Calculated properties

When a P-on-B antisite defect in wurtzite BP is calculated with r2SCAN with HSE06 band edges, the N_unpaired (q = +2) is 0.00, the N_unpaired (q = +1) is 1 and the N_unpaired (q = 0) is 0.00.

We ran r2SCAN with HSE06 band edges on P incorporated on the S sublattice in Ta2Ni3S8 in Pbam (4g (0.01, 0.85, 0)) and found that its N_unpaired (q = 0) is 1 and its N_unpaired (q = -1) is 0.00.

We ran r2SCAN with HSE06 band edges on a La-on-Y antisite defect in LaY3O6 in C2 (on the 4c site with fractional coordinates (0.24, 0.28, 0.74)) and found that its N_unpaired (q = 0) is 0.00 and its N_unpaired (q = -1) is 1.

When Mg incorporated on the La sublattice in Ruddlesden-Popper SrLa2Al2O7 in I4/mmm is calculated with r2SCAN with HSE06 band edges (remark: further charges may be stable), the N_unpaired (q = 0) is 1 and the N_unpaired (q = -1) is 0.00.